Computed values

At the HSE06 on r2SCAN geometries level, substitutional Nb on the Si site at the C core of the Lomer edge dislocation in SiC (silicon carbide) [No. 216] (Burgers vector 1/2⟨110⟩, line along ⟨110⟩, glide plane (001), core structure: 5/7 ring, one defect per 12.3 Å of line) (remark: the same calculation in r2SCAN missed its lab check in Si; the crystal between the cell's cores is strongly sheared) shows a defect–dislocation interaction energy, attraction counted as positive, Fermi energy 0.34 eV above the valence band edge of 1.33 eV and a defect–dislocation interaction energy, attraction counted as positive, Fermi energy 2.18 eV above the valence band edge of 2.05 eV. According to r2SCAN meta-GGA, Tl dopant at an Si lattice site, 1/2⟨110⟩{001} Lomer edge dislocation, in Si (silicon) [No. 227] (Burgers vector 1/2⟨110⟩, line along ⟨110⟩, glide plane (001), core structure: 5/7 ring, one defect per 15.4 Å of line) (remark: this method missed its lab check; the crystal between the cell's cores is strongly sheared) has a defect–dislocation interaction energy at defect charge q = -1, with attraction counted as positive of 1.56 eV. At the HSE06 on r2SCAN geometries level, F_i at the 30° Ga-core Shockley partial in GaAs (gallium arsenide) [No. 216] (Burgers vector 1/6⟨112⟩, line along ⟨110⟩, glide plane (111), core structure: glide set, with its core atoms paired along the line, one defect per 16.0 Å of line) (remark: the same calculation in r2SCAN missed its lab check in Si; includes the potential of a charged line, which depends on the cell) shows a defect–dislocation interaction energy, attraction counted as positive, Fermi energy 0.42 eV above the valence band edge of 2.27 eV and a defect–dislocation interaction energy, attraction counted as positive, Fermi energy 1.27 eV above the valence band edge of 0.57 eV.